Computed values

r2SCAN+rVV10 with HSE06 band edges gives Pm-3m NbRh3(100) on Pa-3 RuS2(100) (remark: this method failed a lab check: a barrier's change between two metals on one substrate) an electron barrier height of 0.16 eV and a hole barrier height of 1.59 eV.
r²SCAN predicts that yttrium monosulfide in contact with gallium nitride (10$\bar{1}$0) has an interfacial energy of 0.82 J m⁻².